Simulation summary

r²SCAN molecular dynamics predicts that the recoil ejection of F from the surface of H-terminated Si(110) (initially one H per surface Si) with 4.8 H atoms per nm² replaced by F (T = 0 K, cell area A = 1.25 nm², E<sub>recoil</sub> = 7.096 eV, outward and ⊥ surface, F bound to 1 surface Si, height −0.01 Å relative to the topmost atom, single trajectory) has a restoring force on F at 6.57 fs of 3.64 eV/Å, a restoring force on F at 14.18 fs of 3.10 eV/Å, a restoring force on F at 23.05 fs of 2.43 eV/Å, a restoring force on F at 33.55 fs of 1.44 eV/Å, a restoring force on F at 47.05 fs of 0.80 eV/Å and a restoring force on F at 63.55 fs of 0.39 eV/Å.